First-principles data

ωB97M-V/SMD//B3LYP-D4 predicts that the first intermediate in the aqueous cleavage of the Si-P bond of Si(OH)3-PH2 (a cluster model of phosphorus-doped silicon) by water (3 further explicit waters, in pure water, associative path; at this point: adduct) has a Si-P Wiberg bond order (bond to the leaving group) of 0.87, an intrinsic atomic orbital charge on the central Si of 1.61 e and an intrinsic atomic orbital charge on the leaving P of -0.23 e.